* amorphous InGaZnO4 (a-InGaZnO4), O atom (neighbours Ga at 1.80 Å (which has 4 O), Ga at 1.90 Å (5 O), Zn at 1.93 Å (4 O); 3.62 Å from the defect) at an O vacancy holding one H (charge -1; as H on metal; the missing O was bonded to 2 In, 1 Ga and 1 Zn; nearest metals In at 2.1 Å, Ga at 2.1 Å, Zn at 2.2 Å, In at 2.3 Å and Zn at 3.3 Å): HSE06 on r2SCAN geometries (remark: such values missed their lab check; a learned potential made the glass; it may ionize in a larger cell; metals trap two of the electrons, and in HSE06 such forms are almost never as stable as charge +1) ¹⁷O quadrupolar coupling constant C_Q 5.41 MHz, EFG tensor asymmetry 0.36